{"compound": "SbNbSe₄", "space_group": "Cmmm, #65", "method": "PET-OMAD-S (machine-learned potential)", "lowest zone-center optical phonon frequency (negative if imaginary) [cm⁻¹]": -102.3}
{"compound": "TiSi", "space_group": "Cmmm, #65", "system": "-2% uniaxial strain along [100]", "method": "PBE", "lowest zone-center optical phonon frequency (negative if imaginary) [cm⁻¹]": 111.7}
{"compound": "Ba2ZrTiO6", "space_group": "Fm-3m", "method": "LDA", "lowest zone-center optical phonon frequency (negative if imaginary) [cm⁻¹]": 108.1, "ε_∞ (isotropic average)": 5.674, "polarization-averaged long-wavelength refractive index": 2.382, "double refraction (n_e − n_o)": 0.000}
{"compound": "ordered AlAs₀.₅Sb₀.₅", "space_group": "R3m, #160", "method": "PBE+D3", "lowest zone-center optical phonon frequency (negative if imaginary) [cm⁻¹]": 60.32}
{"compound": "CaZnFe₄O₈", "space_group": "R3m, #160", "method": "SevenNet-0 (machine-learned potential)", "lowest zone-center optical phonon frequency (negative if imaginary) [cm⁻¹]": 102.2}
{"compound": "Ga2PSb", "space_group": "P3m1", "method": "PET-OMat-S (machine-learned potential)", "lowest zone-center optical phonon frequency (negative if imaginary) [cm⁻¹]": 50.10}
{"compound": "wurtzite AgBr", "space_group": "P63mc", "method": "PBEsol", "lowest zone-center optical phonon frequency (negative if imaginary) [cm⁻¹]": 19.20}
{"compound": "orthorhombic tridymite (SiO₂)", "space_group": "C222₁, #20", "method": "PBE", "lowest zone-center optical phonon frequency (negative if imaginary) [cm⁻¹]": 46.97, "ε_∞ (isotropic average)": 2.191, "lab value": "SiO2 (amorphous): electronic permittivity = 2.13"}
{"compound": "Al4PbSi", "space_group": "R3m", "method": "MACE-MPA-0 (machine-learned potential)", "remark": "doubtful: it relaxed to a cell whose proportions differ from the given one's by over 8%", "lowest zone-center optical phonon frequency (negative if imaginary) [cm⁻¹]": 59.37}
{"compound": "Sc₂SnSiO₇", "space_group": "Cm, #8", "method": "MACE-MPA-0+D3(BJ) (machine-learned potential)", "lowest zone-center optical phonon frequency (negative if imaginary) [cm⁻¹]": 69.68}
{"compound": "Li2SrTa2O7", "space_group": "I4/mmm", "method": "PBE", "lowest zone-center optical phonon frequency (negative if imaginary) [cm⁻¹]": 67.08}
{"compound": "K₂TaBiS₆", "space_group": "P4/mmm, #123", "method": "SevenNet-0 (machine-learned potential)", "lowest zone-center optical phonon frequency (negative if imaginary) [cm⁻¹]": -253.4}
{"compound": "Ga₄N₃Sb", "space_group": "Amm2, #38", "method": "SevenNet-l3i5 (machine-learned potential)", "lowest zone-center optical phonon frequency (negative if imaginary) [cm⁻¹]": -36.57}
{"compound": "Fe₃Ir₄Ni₂Si₃", "space_group": "P3̄m1, #164", "method": "MACE-MPA-0 (machine-learned potential)", "lowest zone-center optical phonon frequency (negative if imaginary) [cm⁻¹]": -26.07}
{"compound": "SnGeSi6", "space_group": "P-42m", "method": "GFN1-xTB (tight binding)", "lowest zone-center optical phonon frequency (negative if imaginary) [cm⁻¹]": 61.80}
{"compound": "GaSc3O6", "space_group": "R-3", "system": "at 12 GPa", "method": "r²SCAN", "lowest zone-center optical phonon frequency (negative if imaginary) [cm⁻¹]": 191.7, "ε_∞ (isotropic average)": 4.211, "polarization-averaged long-wavelength refractive index": 2.052, "double refraction (n_e − n_o)": -0.109}
{"compound": "Sr3Hf2NbO9", "space_group": "P4/mmm", "method": "SevenNet-0 (machine-learned potential)", "lowest zone-center optical phonon frequency (negative if imaginary) [cm⁻¹]": 29.72}
{"compound": "CdF₂", "space_group": "Pnma, #62", "system": "on the lattice of CaF2", "method": "PBE", "lowest zone-center optical phonon frequency (negative if imaginary) [cm⁻¹]": 41.73, "ε_∞ (isotropic average)": 3.080, "polarization-averaged long-wavelength refractive index": 1.755, "lab value": "unstrained CdF2 (C1 (fluorite), Fm-3m): refractive index = 1.56 (at 589 nm); unstrained CdF2 (fluorite, Fm-3m): electronic permittivity = 2.4"}
{"compound": "CdAl₃", "space_group": "P6̄m2, #187", "method": "WC", "lowest zone-center optical phonon frequency (negative if imaginary) [cm⁻¹]": 52.18}
{"compound": "AgAu₂", "space_group": "Immm, #71", "method": "PET-OMat-S (machine-learned potential)", "lowest zone-center optical phonon frequency (negative if imaginary) [cm⁻¹]": 62.29}
{"compound": "ordered Mg₀.₈₇₅Zn₀.₁₂₅O", "space_group": "P2/m, #10", "system": "+3% biaxial strain in the (010) plane, other dimensions held", "method": "PBE", "lowest zone-center optical phonon frequency (negative if imaginary) [cm⁻¹]": 112.1, "ε_∞ (isotropic average)": 3.488, "polarization-averaged long-wavelength refractive index": 1.868}
{"compound": "BiSbSe₃", "system": "ultrathin sheet", "method": "SevenNet-l3i5 (machine-learned potential)", "lowest zone-center optical phonon frequency (negative if imaginary) [cm⁻¹]": 32.52}
{"compound": "L1₂-ordered Pt₃Ag", "system": "+1% biaxial strain in the (110) plane", "method": "PET-OMat-S (machine-learned potential)", "lowest zone-center optical phonon frequency (negative if imaginary) [cm⁻¹]": 106.2}
{"compound": "MgZnAl₄S₈", "space_group": "F4̄3m, #216", "system": "on the lattice of MgZnAl4Se8", "method": "PBEsol", "lowest zone-center optical phonon frequency (negative if imaginary) [cm⁻¹]": 97.21}